Ti₈C₂N₃ (C2/m, No. 12) was studied in r2SCAN meta-GGA, where its unscreened Drude plasma frequency ħω_p equals 2.92 eV, its minimum Drude plasma frequency over polarization directions equals 2.41 eV, its lowest plasmon energy ħω_pl equals 16.43 eV, its solar absorptance of an opaque sample equals 46 %, its light transmittance τv of a 10 nm layer equals 25 % and its width of the hyperbolic frequency range equals 0.00 eV.

Within r2SCAN meta-GGA, MoFe₂Pt (I4̄m2, No. 119) is found to have an unscreened Drude plasma frequency ħω_p of 3.77 eV, a minimum Drude plasma frequency over polarization directions of 3.18 eV, a lowest plasmon energy ħω_pl of 12.48 eV, a solar absorptance of an opaque sample of 39 %, a light transmittance τv of a 10 nm layer of 13 % and a width of the hyperbolic frequency range of 0.00 eV.

Within r2SCAN+rVV10, Sb2Br9 (P-3m1) is found to have an unscreened Drude plasma frequency ħω_p of 1.58 eV, a minimum Drude plasma frequency over polarization directions of 0.75 eV, a lowest plasmon energy ħω_pl of 13.80 eV, a solar absorptance of an opaque sample of 85 %, a light transmittance τv of a 10 nm layer of 87 % and a width of the hyperbolic frequency range of 0.30 eV.

BaSr₃Ag₄ (Im3̄m, No. 229) was studied in r2SCAN meta-GGA, where its unscreened Drude plasma frequency ħω_p equals 4.80 eV, its lowest plasmon energy ħω_pl equals 7.03 eV, its solar absorptance of an opaque sample equals 42 %, its light transmittance τv of a 10 nm layer equals 42 % and its mean ε2 over 800–2500 nm (interband only, no Drude term) equals 7.1.

Within r2SCAN meta-GGA, Mg₂Pd₂Bi (P4/mbm, No. 127) is found to have an unscreened Drude plasma frequency ħω_p of 5.90 eV, a minimum Drude plasma frequency over polarization directions of 5.06 eV, a lowest plasmon energy ħω_pl of 7.07 eV, a −ε′/ε″ (633 nm) of 0.96, a solar absorptance of an opaque sample of 28 % and a light transmittance τv of a 10 nm layer of 27 %.

Pd₂ZnAl (P4/mmm, No. 123) was studied in r2SCAN meta-GGA, where its unscreened Drude plasma frequency ħω_p equals 7.47 eV, its minimum Drude plasma frequency over polarization directions equals 7.32 eV, its lowest plasmon energy ħω_pl equals 16.53 eV, its −ε′/ε″ (633 nm) equals 2.5, its solar absorptance of an opaque sample equals 24 % and its light transmittance τv of a 10 nm layer equals 59 %.

NbW₃Be₈ (P3m1, No. 156) was studied in r2SCAN meta-GGA, where its unscreened Drude plasma frequency ħω_p equals 3.53 eV, its minimum Drude plasma frequency over polarization directions equals 2.80 eV, its lowest plasmon energy ħω_pl equals 7.88 eV, its solar absorptance of an opaque sample equals 42 %, its light transmittance τv of a 10 nm layer equals 18 % and its width of the hyperbolic frequency range equals 0.00 eV.

Sr₂Al₂Si₃ (C2/m, No. 12) was studied in r2SCAN meta-GGA, where its unscreened Drude plasma frequency ħω_p equals 2.11 eV, its minimum Drude plasma frequency over polarization directions equals 1.47 eV, its lowest plasmon energy ħω_pl equals 13.32 eV, its solar absorptance of an opaque sample equals 60 %, its light transmittance τv of a 10 nm layer equals 28 % and its width of the hyperbolic frequency range equals 0.00 eV.

Within r2SCAN meta-GGA, Zr₂IrZn (P2₁/m, No. 11) is found to have an unscreened Drude plasma frequency ħω_p of 2.86 eV, a minimum Drude plasma frequency over polarization directions of 2.37 eV, a lowest plasmon energy ħω_pl of 16.08 eV, a −ε′/ε″ (633 nm) of 0.02, a solar absorptance of an opaque sample of 45 % and a light transmittance τv of a 10 nm layer of 26 %.

Within r2SCAN meta-GGA, Ti₂MnGa₂ (P4/mbm, No. 127) is found to have an unscreened Drude plasma frequency ħω_p of 3.03 eV, a minimum Drude plasma frequency over polarization directions of 2.62 eV, a lowest plasmon energy ħω_pl of 16.73 eV, a solar absorptance of an opaque sample of 47 %, a light transmittance τv of a 10 nm layer of 26 % and a width of the hyperbolic frequency range of 0.00 eV.

Within r2SCAN meta-GGA, Hf₅S₈ (R3̄m, No. 166) is found to have an unscreened Drude plasma frequency ħω_p of 3.99 eV, a minimum Drude plasma frequency over polarization directions of 3.76 eV, a lowest plasmon energy ħω_pl of 20.66 eV, a −ε′/ε″ (633 nm) of 0.21, a solar absorptance of an opaque sample of 57 % and a light transmittance τv of a 10 nm layer of 76 %.

NiCu₂Au (I4/mmm, No. 139) was studied in r2SCAN meta-GGA, where its unscreened Drude plasma frequency ħω_p equals 6.26 eV, its −ε′/ε″ (633 nm) equals 0.46, its solar absorptance of an opaque sample equals 33 %, its light transmittance τv of a 10 nm layer equals 23 %, its width of the hyperbolic frequency range equals 0.00 eV and its mean ε2 over 800–2500 nm (interband only, no Drude term) equals 28.

DyFe₂Ge₂ (I4/mmm, No. 139) was studied in r2SCAN meta-GGA, where its unscreened Drude plasma frequency ħω_p equals 3.93 eV, its minimum Drude plasma frequency over polarization directions equals 3.72 eV, its lowest plasmon energy ħω_pl equals 16.57 eV, its −ε′/ε″ (633 nm) equals 0.05, its solar absorptance of an opaque sample equals 48 % and its light transmittance τv of a 10 nm layer equals 33 %.

Within r2SCAN meta-GGA, BaMg₃Ga₂ (Immm, No. 71) is found to have an unscreened Drude plasma frequency ħω_p of 3.44 eV, a minimum Drude plasma frequency over polarization directions of 2.72 eV, a lowest plasmon energy ħω_pl of 11.00 eV, a solar absorptance of an opaque sample of 41 %, a light transmittance τv of a 10 nm layer of 13 % and a width of the hyperbolic frequency range of 0.00 eV.

PtGa₂Al₈ (C2/m, No. 12) was studied in r2SCAN meta-GGA, where its unscreened Drude plasma frequency ħω_p equals 5.97 eV, its minimum Drude plasma frequency over polarization directions equals 4.70 eV, its lowest plasmon energy ħω_pl equals 15.24 eV, its −ε′/ε″ (633 nm) equals 0.56, its solar absorptance of an opaque sample equals 23 % and its light transmittance τv of a 10 nm layer equals 10 %.

Within r2SCAN meta-GGA, Li9Al4 (C2/m) is found to have an unscreened Drude plasma frequency ħω_p of 4.18 eV, a minimum Drude plasma frequency over polarization directions of 3.46 eV, a lowest plasmon energy ħω_pl of 11.62 eV, a solar absorptance of an opaque sample of 44 %, a light transmittance τv of a 10 nm layer of 27 % and a width of the hyperbolic frequency range of 0.00 eV.